{"formula": "diffusion of the pair of substitutional Si and a vacancy on Ti sites along the Σ5 (001) twist grain boundary in rock-salt TiN", "xc": "DFT-r2SCAN", "remark": "not checked against measurements", "segregation energy from the same defect in bulk TiN (negative if bound) [eV]": -2.23}